clean α-Al2O3(0001), N atom (bonded to 2 C and Zr, and to Al of the surface; one of 2 alike) of intact adsorbed ZrCp(NMe2)3, θ = 0.73 nm⁻²
functional: r2SCAN ΔSCF on r2SCAN+rVV10 geometries
remark: its lab check passed, but had no case like this; partly dissociated, with a bond stretched by over 18%; at best metastable, as a reacted form is lower
N 1s XPS binding energy referred to the vacuum level of the surface before adsorption and calibrated to a single measured peak: 403.27 eV

amorphous InGaZnO4 (cooled at 270 K/ps), Zn atom (bonded to 4 O; 3.94 Å from the defect) at an O vacancy (charge 0; the missing O was bonded to 2 In and 1 Zn; nearest metals Zn at 1.7 Å, In at 1.9 Å, In at 2.4 Å, Zn at 2.9 Å and Zn at 3.1 Å)
functional: LAK on r2SCAN geometries
remark: such values missed their lab check; a learned potential made the glass
C_Q(⁶⁷Zn): -14.8 MHz

Si(100)-(2×1):H with one H per dimer atom, reaction Si-H* + Hf(MeCp)2Me2 → Si-Hf(MeCp)2Me* + CH4 (Hf(MeCp)2Me2 = dimethylbis(methylcyclopentadienyl)hafnium), supercell area of 1.18 nm²
functional: rev-vdW-DF2//r2SCAN+rVV10
remark: r2SCAN+rVV10 missed its lab check on barriers
saddle-point energy relative to the isolated reactants: 0.38 eV

CH3NH adsorbed on the Al-terminated Al3Ta(110) surface
functional: optB88-vdW//rev-vdW-DF2
remark: the same calculation in rev-vdW-DF2 missed its lab check
energy of formation from CH4(g), NH3(g) and H2(g): -0.38 eV

the gas-phase ion-pair formation e⁻ + Ga(CH2SiMe3)Cl2 → Ga(CH2SiMe3)Cl⁺ + Cl⁻ + e⁻
functional: B2GP-PLYP-D3(BJ)//ωB97X-D3(BJ)
remark: not checked against measurements
0 K thermochemical threshold energy: 7.39 eV

HfO2 [Pca21], vacancy of Hf, in its lowest form at each charge
functional: DD-r2SCAN
remark: a doubtful state; not checked against measurements
charge-state -4 relaxation volume, Fermi level pinned to the valence band edge: 11.0 Å^3
trace of the relaxation volume tensor for q = -4, EF at the CBM: 3.8 Å^3
dE_f/dε_∥ ((001) biaxial strain, tension positive, charge state -4, EF = E_VBM): -172 meV/%
strain derivative of the defect formation energy under uniaxial tension along [100], charge state -4, Fermi level at the VBM: 16 meV/%

the reaction C2H5* → C2H4* + H* on Co/Si-terminated CoSi(100)
functional: optB88-vdW//rev-vdW-DF2
remark: not checked against measurements
reaction energy with each species adsorbed separately: 0.10 eV

clean (111) facet of Cu, inhibitor layer of pyrrole (bound by pyrrole → C4H4N* + ½ H2), surface cell area 1.48 nm², 0.7 molecules nm⁻²
functional: r2SCAN+rVV10
electronic work function (eWF): 4.55 eV

the gas-phase dissociation FeH2 → FeH + H
functional: B2GP-PLYP-D3(BJ)//ωB97X-D3(BJ)
remark: not checked against measurements; spin-contaminated
D_0: 3.07 eV

free-standing (101) slab of polar orthorhombic (Pca21) ZrO2 with 8 cation layers, polar direction c, 37 Å² surface cell with 1 F⁻ attached to the positive face and 1 O exchanged for F on the negative face
functional: r2SCAN+rVV10
remark: not checked against measurements
mean bond length of F bound to 1 cation (at the polarization's negative face): 1.92 Å
mean Bader charge of F bound to 1 cation (at the polarization's negative face): -0.71 e
⟨M–O⟩ bond length of 3-coordinated O at the negative polar (P⁻) termination: 2.13 Å
avg. O Bader charge (bound to 3 cations, negative polar face): -1.32 e

non-crystalline SiO2 on the (010) plane of beta-phase Ga2O3, O atom (bonded to 3 Ga at 1.83 to 1.93 Å; 2.2 Å into the β-Ga2O3 from the interface) in a stack
functional: r2SCAN ΔSCF on HSE06 geometries
remark: atoms' shifts narrowly missed their lab check; one small model of the interface
ΔBE of O 1s (reference: mean line inside β-Ga2O3): 0.00 eV

N on O's site in amorphous In-Zn oxide (In:Zn = 1:1), at an O site originally bonded to Zn at 1.97 Å, In at 2.17 Å, In at 2.17 Å, In at 2.22 Å
functional: DD-PBE0
remark: a learned potential made the glass; not checked against measurements, and a related check on crystals missed; a single hole may be bound too weakly; one site in one model
(+1/0) CTL below the CBM: 0.65 eV
(0/-1) CTL below the CBM: 0.95 eV
(+1/0) CTL above the VBM: 1.88 eV
(0/-1) CTL above the VBM: 1.58 eV

rock salt GaN with Ca on 12.5% of the cation sites and Zr on 12.5% of the cation sites, stress-free, one quasi-random Ga36Ca6Zr6N48 cell
functional: r2SCAN+rVV10
effective coordination number of N: 4.1
mean bond length around N: 2.058 Å

gas-phase reaction PH2(tBu) → PH3 + Me2C=CH2
functional: ωB97M-V//PBE0-D3(BJ)
remark: not checked against measurements
reaction enthalpy at 298 K: 83.7 kJ/mol
Gibbs free energy of reaction at 298 K and 1 bar: 36 kJ/mol
Gibbs free energy of reaction at 500 K and 1 bar: 5 kJ/mol
Gibbs free energy of reaction at 700 K and 1 bar: -26 kJ/mol

non-crystalline SiO2 with 4.1 surface OH groups per square nanometer, reaction O-H* + Ru(EtCp)2 → O-Ru(EtCp)* + EtCpH (Ru(EtCp)2 = bis(ethylcyclopentadienyl)ruthenium) at a full inhibitor layer of benzotriazole (bound by benzotriazole + OH* → C6H4N3* + H2O; 2.1 per nm²), surface cell area 1.45 nm², p = 10 Pa
functional: transition-state theory on rev-vdW-DF2//r2SCAN+rVV10
remark: not checked against measurements; an unconfirmed saddle; one patch of a glass that a learned potential made; the slab has a lower form; with estimated vibrations
Ea(from adsorbed state, 250 °C) in the Arrhenius rate law: 2.45 eV
log10 of the forward rate constant from the adsorbed state (s⁻¹) at 250 °C: -12.5
log10 kr (reverse reaction, kr in s⁻¹) at 250 °C: 5.2
log10 of the fraction of impinging molecules that react at 250 °C: -22.6

gas-phase reaction Al(N(CH3)2)2Cp → Al(CH3NCH2)Cp + HN(CH3)2
functional: optB88-vdW//PBE0-D3(BJ)
remark: not checked against measurements
reaction enthalpy at 298 K: 239.4 kJ/mol